| Crystal | Space group | Case | Theory | Remark | Result |
|---|---|---|---|---|---|
| Sc2RuZn2 | I4/mmm | - | HSE06 | doubtful | electronic density of states near the Fermi level (within about 0.2 eV) 0.260 states/eV per atom |
| O1-NiO2 | P-3m1 | -1.6% uniaxial strain along [1-100] | vdW-DF2 | doubtful: it relaxed to a cell whose proportions differ from the given one's by over 8% | frequency of the lowest Γ-point optical mode (negative values denote imaginary frequencies) 453.7 cm⁻¹ |
| Li5Pt | P-62m | - | vdW-DF3-opt2 | - | electronic density of states near the Fermi level (within about 0.2 eV) 0.292 states/eV per atom; arithmetic mean of the Voigt and Reuss shear moduli 13.63 GPa; Young's modulus (Voigt–Reuss–Hill average) 36.03 GPa; elastic constant C11 47.49 GPa; elastic constant C12 27.37 GPa; elastic constant C13 19.62 GPa |
| Mg2SiGeSb4 | I-4 | - | LDA | - | formation enthalpy -0.02 eV/atom |
| ordered Sn0.1Si0.9 | Imm2 | on the lattice of GeSi9 | PBEsol | - | calculated bandgap energy 0.00 eV |
| Mg2SnO4 | Imma | - | SevenNet-l3i5 (machine-learned potential) | - | V/N 11.9 Å³ per atom |
| Mg2FeH6 | Fm-3m | at 10 GPa | PBEsol | - | electron effective mass m* 0.89 m_0 |
| LiHg2BSe4 | I-4 | - | HSE06 | - | calculated minimum direct energy gap 1.636 eV |